ScOCl (space group Pmmn) by r2SCAN+rVV10 → layer thickness between outermost atomic planes 5.50 Å, strain ε of the layer when freed from the bulk 0.0 %, centre-to-centre layer separation in the crystal 8.10 Å, shortest interatomic distance between layers 3.69 Å